According to HSE06, Te substituting for Se (site 1 of 2) in Cu3PS2Se2 (space group Pmn21) (1 in 8) (remark: doubtful: it includes the strain energy of another functional's geometry) has a substitution energy of 0.63 eV.
According to MACE-MPA-0 (machine-learned potential), the Be(Mg) defect (next to 4 Se) in orthorhombic Zn3Mg2SSe4 (space group Imm2) (1-in-10 replacement) has a substitution energy of 1.07 eV.
According to PET-MAD-S 1.6+D3(BJ) (machine-learned potential), the Bi(Pb) defect in cubic PbRa2TeO6 (space group Fm-3m) (1-in-4 replacement) has a substitution energy of 1.15 eV.
At the PBEsol level, the Pb(In) defect in orthorhombic InAgSTe (space group I212121) (1-in-8 replacement) shows a substitution energy of 0.99 eV.